DFT results

| crystal | space group | system | method | remark | result |
|---|---|---|---|---|---|
| Au3In4Sn2(100) | I-4m2, tetragonal | 9.3 Å slab | vdW-DF | - | density of states within about 0.2 eV of the Fermi level 0.427 states/eV per atom |
| PtAgCu2 | I4/mmm | - | hybrid DFT (HSE06) | - | density of states within about 0.2 eV of the Fermi level 0.191 states/eV per atom; mean Fermi velocity 12.03 10⁵ m/s |
| VTe5 | Cmcm | sheet, 2 layers | DFT (PBEsol) | - | density of states within about 0.2 eV of the Fermi level 0.244 states/eV per atom; largest spin moment on one atom 1.173 μB |
| Mg6Pt2Ag(10-10) | P-3m1, trigonal | 11.9 Å slab | DFT (PBEsol) | - | density of states within about 0.2 eV of the Fermi level 0.363 states/eV per atom |
| Ir6Zn5Ge(010) | Cmmm, orthorhombic | 12.7 Å slab | r²SCAN+SOC | - | density of states within about 0.2 eV of the Fermi level 0.566 states/eV per atom |
| Au2CuSn3(110) | Cmcm, orthorhombic | 8.3 Å slab | SG4 | - | density of states within about 0.2 eV of the Fermi level 0.442 states/eV per atom |
| ScAgGa | Immm, orthorhombic | - | DFT (PBEsol) | - | density of states within about 0.2 eV of the Fermi level 0.682 states/eV per atom; shear modulus (Hill average) 47.13 GPa; Young's modulus (Hill average) 121.1 GPa; Poisson's ratio (Hill average) 0.285; longitudinal speed of sound in a polycrystal 4.770 km/s; transverse speed of sound in a polycrystal 2.615 km/s |
| ZrTi4 | I4/m | (110) surface, 13.9 Å film | MS-B86bl | - | density of states within about 0.2 eV of the Fermi level 1.446 states/eV per atom |
| VBiO3(100) | Pnma, orthorhombic | 5.6 Å slab | DFT (PBEsol) | - | density of states within about 0.2 eV of the Fermi level 0.406 states/eV per atom; spin polarisation near the Fermi level 90.02 %; largest spin moment on one atom 0.909 μB |
| Sr6Zn5Al(010) | Cmmm, orthorhombic | 16.2 Å slab | DFT (PBEsol) | - | density of states within about 0.2 eV of the Fermi level 0.805 states/eV per atom |
| Pd3CuIn2 | P4/mmm, tetragonal | - | BEEF-vdW | - | density of states within about 0.2 eV of the Fermi level 0.380 states/eV per atom |
| Ti6RhCu(100) | I4/mmm, tetragonal | 6.4 Å slab | HISS | - | density of states within about 0.2 eV of the Fermi level 0.490 states/eV per atom |
| Ni(111) | Fm-3m, cubic | 10.0 Å slab | DFT (PBEsol) | - | density of states within about 0.2 eV of the Fermi level 1.761 states/eV per atom; spin polarisation near the Fermi level -80.90 %; largest spin moment on one atom 0.662 μB |
| La4Ag3Sn | I4/mmm | - | DFT (PBEsol) | - | density of states within about 0.2 eV of the Fermi level 1.145 states/eV per atom; shear modulus (Hill average) 13.06 GPa; Young's modulus (Hill average) 36.42 GPa; elastic constant C11 84.94 GPa; elastic constant C12 35.97 GPa; elastic constant C13 54.04 GPa |
| Rh3Pt(100) | I4/mmm, tetragonal | 5.7 Å slab | r²SCAN+D3(BJ)-ATM | - | density of states within about 0.2 eV of the Fermi level 1.583 states/eV per atom |
| InSnBi | I4mm | (100) surface, 5.4 Å film | DFT (r2SCAN) | doubtful | density of states within about 0.2 eV of the Fermi level 0.415 states/eV per atom |
| SrLa2 | P-3m1, trigonal | - | DFT (PBEsol) | - | density of states within about 0.2 eV of the Fermi level 1.569 states/eV per atom; mean Fermi velocity 2.038 10⁵ m/s |
| Nb5Pd4As4 | - | (110)-oriented film, thickness ~7 Å, Au replacing the outermost Pd atoms | optB88-vdW | - | density of states within about 0.2 eV of the Fermi level 0.673 states/eV per atom |
| YHfP2 | - | (11-20)-oriented film, slab thickness of about 8 Å, indexed in the ordered cell, Y atoms nearest the surface replaced with Dy | DFT (PBEsol) | - | density of states within about 0.2 eV of the Fermi level 1.184 states/eV per atom; spin polarisation near the Fermi level -70.92 %; largest spin moment on one atom 4.539 μB |
| Y3RhNi(110) | P2_1/m, monoclinic | 13.7 Å slab | hybrid DFT (HSE06) | - | density of states within about 0.2 eV of the Fermi level 0.601 states/eV per atom |
| TiPd2 | I4/mmm | (001) surface, 12.9 Å film | DFT (PBEsol) | - | density of states within about 0.2 eV of the Fermi level 0.908 states/eV per atom |
| TaW5Mo(100) | Fmm2, orthorhombic | 7.9 Å slab | HISS | - | density of states within about 0.2 eV of the Fermi level 0.556 states/eV per atom |
| Ca2LaNi(110) | P4mm, tetragonal | 10.0 Å slab | HSEsol | - | density of states within about 0.2 eV of the Fermi level 0.608 states/eV per atom |
| MgRh3In2 | P-3m1 | (10-10) surface, 15.5 Å film | r²SCAN+D3(BJ)-ATM | - | density of states within about 0.2 eV of the Fermi level 0.378 states/eV per atom |